First-principles data

When B-doped Si3Ge (P-4m2, 3.12% of Ge sites substituted, 3.8×10²⁰ cm⁻³) (atomically ordered alloy, neutral dopants on a regular lattice, r2SCAN cell of the dopant-free crystal, SOC off) is calculated with r²SCAN (remark: the same calculation in HSE06 missed its lab check), the calculated bandgap shift of the undoped host with the same number of holes and a uniform compensating background is 0.008 eV, the hole optical mass in the jellium-doped pure host at equal carrier density is 0.324 m₀ and the unscreened plasma energy of the undoped host at the same hole concentration with a jellium background is 1.27 eV.
When the F-43m phase of SiGe with In-for-Si substitution at 6.25% of the Si positions (doping level 1.5×10²¹ cm⁻³) (atomically ordered alloy, neutral dopants on a regular lattice, r2SCAN cell of the dopant-free crystal, SOC off) is calculated with HSE06 on r2SCAN geometries (remark: this method missed its lab check), the calculated bandgap shift of the undoped host with the same number of holes and a uniform compensating background is 0.002 eV, the hole optical mass in the jellium-doped pure host at equal carrier density is 0.348 m₀ and the unscreened plasma energy of the undoped host at the same hole concentration with a jellium background is 2.41 eV.
When SiGe (F-43m) at a substitutional In doping level of 7.3×10²⁰ cm⁻³ (Ge-site dopant fraction x = 3.12%) (atomically ordered alloy, neutral dopants on a regular lattice, r2SCAN cell of the dopant-free crystal, SOC off) is calculated with r²SCAN (remark: the same calculation in HSE06 missed its lab check), the calculated bandgap shift of the undoped host with the same number of holes and a uniform compensating background is 0.016 eV, the hole optical mass in the jellium-doped pure host at equal carrier density is 0.318 m₀ and the unscreened plasma energy of the undoped host at the same hole concentration with a jellium background is 1.78 eV.
When P-4m2 Si3Ge containing P_Ge substitutional defects at 7.5×10²⁰ cm⁻³ (6.25% of all Ge sites) (atomically ordered alloy, neutral dopants on a regular lattice, r2SCAN cell of the dopant-free crystal, SOC off) is calculated with LAK on r2SCAN geometries (remark: the same calculation in HSE06 missed its lab check), the calculated band-gap change ΔE_g for jellium electron doping of the pure host to the same carrier concentration is 0.003 eV.
We ran r²SCAN on Te-doped Si3Ge (P-4m2, 6.25% of Ge sites substituted, 7.5×10²⁰ cm⁻³) (atomically ordered alloy, neutral dopants on a regular lattice, r2SCAN cell of the dopant-free crystal, SOC off) (remark: the same calculation in HSE06 missed its lab check) and found that its calculated band-gap change ΔE_g for jellium electron doping of the pure host to the same carrier concentration is -0.006 eV.
We ran LAK on r2SCAN geometries on SiGe (F-43m) at a substitutional P doping level of 3.7×10²⁰ cm⁻³ (Ge-site dopant fraction x = 1.56%) (atomically ordered alloy, neutral dopants on a regular lattice, r2SCAN cell of the dopant-free crystal, SOC off) (remark: the same calculation in HSE06 missed its lab check) and found that its calculated band-gap change ΔE_g for jellium electron doping of the pure host to the same carrier concentration is -0.001 eV, its optical effective mass of the undoped host with the same number of electrons added in a jellium background is 0.338 m₀ and its unscreened plasma frequency of the undoped host with the same number of electrons in a jellium background is 1.22 eV.
We ran TASK on r2SCAN geometries on GaN (P63mc) with O on 2.78% of the N sites (1.2×10²¹ cm⁻³) (periodic array of neutral dopants, at the undoped r2SCAN lattice, no spin-orbit coupling) (remark: the same calculation in HSE06 missed its lab check) and found that its calculated band-gap change ΔE_g for jellium electron doping of the pure host to the same carrier concentration is -0.045 eV, its blue shift of the absorption edge of the undoped host at the same electron concentration in jellium is 1.480 eV, its optical effective mass of the undoped host with the same number of electrons added in a jellium background is 0.444 m₀ and its unscreened plasma frequency of the undoped host with the same number of electrons in a jellium background is 1.95 eV.
When hydrogen-doped SnO2 (P42/mnm) with [H_O] = 8.6×10²⁰ cm⁻³ (1.56% of that sublattice) (without spin-orbit coupling, periodic arrangement of neutral dopant atoms, undoped bulk r2SCAN cell dimensions) is calculated with LAK on r2SCAN geometries (remark: the same calculation in HSE06 missed its lab check), the calculated band-gap change ΔE_g for jellium electron doping of the pure host to the same carrier concentration is -0.001 eV, the blue shift of the absorption edge of the undoped host at the same electron concentration in jellium is 1.239 eV, the optical effective mass of the undoped host with the same number of electrons added in a jellium background is 0.381 m₀ and the unscreened plasma frequency of the undoped host with the same number of electrons in a jellium background is 1.77 eV.
We ran HSE06 on r2SCAN geometries on bismuth-doped Si3Ge (P-4m2) with [Bi_Si] = 1.5×10²¹ cm⁻³ (4.17% of that sublattice) (ordered alloy, periodic array of neutral dopants, site beside 2 Si and 2 Ge, at the undoped r2SCAN lattice, site symmetry mm2, no spin-orbit coupling) (remark: this method missed its lab check; another form is close in energy, and other methods may prefer it) and found that its calculated band-gap change ΔE_g for jellium electron doping of the pure host to the same carrier concentration is -0.058 eV.
We ran TASK on r2SCAN geometries on the F-43m phase of GaAs with Si-for-Ga substitution at 6.25% of the Ga positions (doping level 1.4×10²¹ cm⁻³) (without spin-orbit coupling, periodic arrangement of neutral dopant atoms, undoped bulk r2SCAN cell dimensions) (remark: the same calculation in HSE06 missed its lab check) and found that its calculated band-gap change ΔE_g for jellium electron doping of the pure host to the same carrier concentration is -0.020 eV.
We ran r²SCAN on indium-doped Si3Ge (P-4m2) with [In_Si] = 1.5×10²¹ cm⁻³ (4.17% of that sublattice) (ordered alloy, periodic array of neutral dopants, site beside 2 Si and 2 Ge, at the undoped r2SCAN lattice, site symmetry mm2, no spin-orbit coupling) (remark: the same calculation in HSE06 missed its lab check; another form is close in energy, and other methods may prefer it) and found that its calculated bandgap shift of the undoped host with the same number of holes and a uniform compensating background is 0.032 eV, its hole optical mass in the jellium-doped pure host at equal carrier density is 0.376 m₀ and its unscreened plasma energy of the undoped host at the same hole concentration with a jellium background is 2.35 eV.
We ran TASK on r2SCAN geometries on P-4m2 Si3Ge containing P_Ge substitutional defects at 1.9×10²⁰ cm⁻³ (1.56% of all Ge sites) (atomically ordered alloy, neutral dopants on a regular lattice, r2SCAN cell of the dopant-free crystal, SOC off) (remark: the same calculation in HSE06 missed its lab check) and found that its calculated band-gap change ΔE_g for jellium electron doping of the pure host to the same carrier concentration is -0.008 eV.
We ran HSE06 on r2SCAN geometries on In2O3 (cubic, Ia-3) with 6.25% Zr occupancy of the In sublattice (1.9×10²¹ cm⁻³) (ordered neutral dopants, site CN = 6 (O neighbors), undoped-host lattice (r2SCAN), site sym. 2, w/o SOC) (remark: this method missed its lab check; another form is close in energy, and other methods may prefer it) and found that its calculated band-gap change ΔE_g for jellium electron doping of the pure host to the same carrier concentration is -0.203 eV, its blue shift of the absorption edge of the undoped host at the same electron concentration in jellium is 1.597 eV, its optical effective mass of the undoped host with the same number of electrons added in a jellium background is 0.428 m₀ and its unscreened plasma frequency of the undoped host with the same number of electrons in a jellium background is 2.48 eV.
We ran LAK on r2SCAN geometries on InAs (F-43m) at a substitutional Si doping level of 2.8×10²⁰ cm⁻³ (As-site dopant fraction x = 1.56%) (periodically repeated neutral impurity, at the pure host's r2SCAN+rVV10 lattice constants, SOC not included) (remark: the same calculation in HSE06 missed its lab check) and found that its calculated bandgap shift of the undoped host with the same number of holes and a uniform compensating background is 0.002 eV, its shift of the absorption edge to higher energy in the dopant-free host with the same number of holes in jellium is 0.242 eV, its hole optical mass in the jellium-doped pure host at equal carrier density is 0.484 m₀ and its unscreened plasma energy of the undoped host at the same hole concentration with a jellium background is 0.890 eV.
We ran LAK on r2SCAN geometries on H-doped ZnO (P63mc, 2.78% of O sites substituted, 1.2×10²¹ cm⁻³) (periodic dopant array, charge state q = 0, cell fixed to the undoped r2SCAN lattice, local symmetry 3m, no SOC) (remark: the same calculation in HSE06 missed its lab check; another form is close in energy, and other methods may prefer it) and found that its calculated band-gap change ΔE_g for jellium electron doping of the pure host to the same carrier concentration is -0.009 eV, its blue shift of the absorption edge of the undoped host at the same electron concentration in jellium is 1.313 eV, its optical effective mass of the undoped host with the same number of electrons added in a jellium background is 0.469 m₀ and its unscreened plasma frequency of the undoped host with the same number of electrons in a jellium background is 1.86 eV.
We ran LAK on r2SCAN geometries on tungsten-doped SnO2 (P42/mnm) with [W_Sn] = 8.6×10²⁰ cm⁻³ (3.12% of that sublattice) (without spin-orbit coupling, periodic arrangement of neutral dopant atoms, undoped bulk r2SCAN cell dimensions) (remark: the same calculation in HSE06 missed its lab check) and found that its calculated band-gap change ΔE_g for jellium electron doping of the pure host to the same carrier concentration is -0.001 eV, its blue shift of the absorption edge of the undoped host at the same electron concentration in jellium is 1.239 eV, its optical effective mass of the undoped host with the same number of electrons added in a jellium background is 0.381 m₀ and its unscreened plasma frequency of the undoped host with the same number of electrons in a jellium background is 1.77 eV.
We ran HSE06 on r2SCAN geometries on crystalline silicon (Fd-3m) doped to 1.5×10²¹ cm⁻³ with substitutional gallium (3.12 atomic percent) (without spin-orbit coupling, periodic arrangement of neutral dopant atoms, undoped bulk r2SCAN cell dimensions) (remark: this method missed its lab check) and found that its calculated bandgap shift of the undoped host with the same number of holes and a uniform compensating background is 0.004 eV, its hole optical mass in the jellium-doped pure host at equal carrier density is 0.393 m₀ and its unscreened plasma energy of the undoped host at the same hole concentration with a jellium background is 2.33 eV.
When 3C-SiC (F-43m) with B on 0.926% of the Si sites (4.5×10²⁰ cm⁻³) (periodic array of neutral dopants, at the undoped r2SCAN lattice, no spin-orbit coupling) is calculated with TASK on r2SCAN geometries (remark: the same calculation in HSE06 missed its lab check), the calculated bandgap shift of the undoped host with the same number of holes and a uniform compensating background is 0.012 eV, the hole optical mass in the jellium-doped pure host at equal carrier density is 0.650 m₀ and the unscreened plasma energy of the undoped host at the same hole concentration with a jellium background is 0.975 eV.
When fluorine-doped SnO2 (P42/mnm) with [F_O] = 5.7×10²⁰ cm⁻³ (1.04% of that sublattice) (without spin-orbit coupling, periodic arrangement of neutral dopant atoms, undoped bulk r2SCAN cell dimensions) is calculated with TASK on r2SCAN geometries (remark: the same calculation in HSE06 missed its lab check), the calculated band-gap change ΔE_g for jellium electron doping of the pure host to the same carrier concentration is -0.010 eV, the blue shift of the absorption edge of the undoped host at the same electron concentration in jellium is 0.949 eV, the optical effective mass of the undoped host with the same number of electrons added in a jellium background is 0.357 m₀ and the unscreened plasma frequency of the undoped host with the same number of electrons in a jellium background is 1.49 eV.
When Al-doped Si3Ge (P-4m2, 3.12% of Ge sites substituted, 3.8×10²⁰ cm⁻³) (atomically ordered alloy, neutral dopants on a regular lattice, r2SCAN cell of the dopant-free crystal, SOC off) is calculated with TASK on r2SCAN geometries (remark: the same calculation in HSE06 missed its lab check), the calculated bandgap shift of the undoped host with the same number of holes and a uniform compensating background is 0.008 eV, the hole optical mass in the jellium-doped pure host at equal carrier density is 0.295 m₀ and the unscreened plasma energy of the undoped host at the same hole concentration with a jellium background is 1.33 eV.
When titanium-doped R3m InGaZnO4 with a dopant concentration of 1.4×10²¹ cm⁻³ (11.1% of the zinc sites) (host crystal with unmixed Ga and Zn layers at its undoped r2SCAN lattice constants, regularly spaced neutral dopants, without spin-orbit effects) is calculated with TASK on r2SCAN geometries (remark: the same calculation in HSE06 missed its lab check), the calculated band-gap change ΔE_g for jellium electron doping of the pure host to the same carrier concentration is -0.034 eV, the blue shift of the absorption edge of the undoped host at the same electron concentration in jellium is 1.244 eV, the optical effective mass of the undoped host with the same number of electrons added in a jellium background is 0.473 m₀ and the unscreened plasma frequency of the undoped host with the same number of electrons in a jellium background is 1.99 eV.
When the F-43m phase of SiGe with B-for-Ge substitution at 6.25% of the Ge positions (doping level 1.5×10²¹ cm⁻³) (atomically ordered alloy, neutral dopants on a regular lattice, r2SCAN cell of the dopant-free crystal, SOC off) is calculated with LAK on r2SCAN geometries (remark: the same calculation in HSE06 missed its lab check), the calculated bandgap shift of the undoped host with the same number of holes and a uniform compensating background is 0.030 eV, the hole optical mass in the jellium-doped pure host at equal carrier density is 0.365 m₀ and the unscreened plasma energy of the undoped host at the same hole concentration with a jellium background is 2.35 eV.
We ran r²SCAN on the 3C polytype of SiC (F-43m) with phosphorus substituting for 3.12% of the carbon at a dopant density of 1.5×10²¹ cm⁻³ (without spin-orbit coupling, periodic arrangement of neutral dopant atoms, undoped bulk r2SCAN cell dimensions) (remark: the same calculation in HSE06 missed its lab check) and found that its calculated band-gap change ΔE_g for jellium electron doping of the pure host to the same carrier concentration is -0.013 eV, its optical effective mass of the undoped host with the same number of electrons added in a jellium background is 0.371 m₀ and its unscreened plasma frequency of the undoped host with the same number of electrons in a jellium background is 2.37 eV.
We ran HSE06 on r2SCAN geometries on the F-43m phase of InP with Be-for-In substitution at 6.25% of the In positions (doping level 1.2×10²¹ cm⁻³) (periodically repeated neutral impurity, at the pure host's r2SCAN+rVV10 lattice constants, SOC not included) (remark: this method missed its lab check) and found that its calculated bandgap shift of the undoped host with the same number of holes and a uniform compensating background is -0.009 eV, its shift of the absorption edge to higher energy in the dopant-free host with the same number of holes in jellium is 0.531 eV, its hole optical mass in the jellium-doped pure host at equal carrier density is 0.523 m₀ and its unscreened plasma energy of the undoped host at the same hole concentration with a jellium background is 1.80 eV.
When 4H-SiC (P63mc) with Bi on 2.78% of the C sites (1.3×10²¹ cm⁻³) (periodic array of neutral dopants, site beside 4 Si (hexagonal), at the undoped r2SCAN lattice, site symmetry 3m, no spin-orbit coupling) is calculated with TASK on r2SCAN geometries (remark: the same calculation in HSE06 missed its lab check; another form is close in energy, and other methods may prefer it), the calculated band-gap change ΔE_g for jellium electron doping of the pure host to the same carrier concentration is -0.035 eV, the optical effective mass of the undoped host with the same number of electrons added in a jellium background is 0.427 m₀ and the unscreened plasma frequency of the undoped host with the same number of electrons in a jellium background is 2.08 eV.
We ran LAK on r2SCAN geometries on bulk Ge (Fd-3m) containing P_Ge defects at a site fraction of 0.781% (3.4×10²⁰ cm⁻³) (periodic dopants in charge state q = 0, undoped lattice parameters from r2SCAN, w/o SOC, CB edge taken as E_c(L)) (remark: the same calculation in HSE06 missed its lab check) and found that its calculated band-gap change ΔE_g for jellium electron doping of the pure host to the same carrier concentration is -0.004 eV.
We ran LAK on r2SCAN geometries on bulk Ge (Fd-3m) containing B_Ge defects at a site fraction of 0.781% (3.4×10²⁰ cm⁻³) (periodic dopants in charge state q = 0, undoped lattice parameters from r2SCAN, w/o SOC, CB edge taken as E_c(L)) (remark: the same calculation in HSE06 missed its lab check) and found that its calculated bandgap shift of the undoped host with the same number of holes and a uniform compensating background is 0.002 eV, its shift of the absorption edge to higher energy in the dopant-free host with the same number of holes in jellium is 0.408 eV, its hole optical mass in the jellium-doped pure host at equal carrier density is 0.279 m₀ and its unscreened plasma energy of the undoped host at the same hole concentration with a jellium background is 1.30 eV.
We ran r²SCAN on the 3C polytype of SiC (F-43m) with gallium substituting for 3.12% of the silicon at a dopant density of 1.5×10²¹ cm⁻³ (without spin-orbit coupling, periodic arrangement of neutral dopant atoms, undoped bulk r2SCAN cell dimensions) (remark: the same calculation in HSE06 missed its lab check) and found that its calculated bandgap shift of the undoped host with the same number of holes and a uniform compensating background is 0.039 eV, its hole optical mass in the jellium-doped pure host at equal carrier density is 0.714 m₀ and its unscreened plasma energy of the undoped host at the same hole concentration with a jellium background is 1.71 eV.
When InP (F-43m) at a substitutional Si doping level of 7.3×10²⁰ cm⁻³ (In-site dopant fraction x = 3.7%) (periodically repeated neutral impurity, at the pure host's r2SCAN+rVV10 lattice constants, SOC not included) is calculated with HSE06 on r2SCAN geometries (remark: this method missed its lab check), the calculated band-gap change ΔE_g for jellium electron doping of the pure host to the same carrier concentration is -0.043 eV.
When InAs (F-43m) with Cd on 3.12% of the In sites (5.6×10²⁰ cm⁻³) (periodic array of neutral dopants, at the undoped r2SCAN+rVV10 lattice, no spin-orbit coupling) is calculated with HSE06 on r2SCAN geometries (remark: this method missed its lab check), the calculated bandgap shift of the undoped host with the same number of holes and a uniform compensating background is -0.008 eV, the shift of the absorption edge to higher energy in the dopant-free host with the same number of holes in jellium is 0.382 eV, the hole optical mass in the jellium-doped pure host at equal carrier density is 0.449 m₀ and the unscreened plasma energy of the undoped host at the same hole concentration with a jellium background is 1.31 eV.
We ran r²SCAN on 4H-SiC (P63mc) at a substitutional P doping level of 7.6×10²⁰/cm³ (1.56% of Si lattice sites) (neutral impurity under periodic boundary conditions, cubic-like (k) site surrounded by 4 C, site-symmetry group 3m, cell held at the undoped r2SCAN lattice, without spin-orbit coupling) (remark: the same calculation in HSE06 missed its lab check; another form is close in energy, and other methods may prefer it) and found that its calculated band-gap change ΔE_g for jellium electron doping of the pure host to the same carrier concentration is -0.006 eV, its optical effective mass of the undoped host with the same number of electrons added in a jellium background is 0.420 m₀ and its unscreened plasma frequency of the undoped host with the same number of electrons in a jellium background is 1.58 eV.
When the 3C polytype of SiC (F-43m) with phosphorus substituting for 6.25% of the carbon at a dopant density of 3.0×10²¹ cm⁻³ (without spin-orbit coupling, periodic arrangement of neutral dopant atoms, undoped bulk r2SCAN cell dimensions) is calculated with LAK on r2SCAN geometries (remark: the same calculation in HSE06 missed its lab check), the calculated band-gap change ΔE_g for jellium electron doping of the pure host to the same carrier concentration is -0.103 eV, the optical effective mass of the undoped host with the same number of electrons added in a jellium background is 0.414 m₀ and the unscreened plasma frequency of the undoped host with the same number of electrons in a jellium background is 3.17 eV.